We ran GGA-PBEsol on NaBa2O6At (space group Fm-3m) and found that its bulk modulus B is 80 GPa.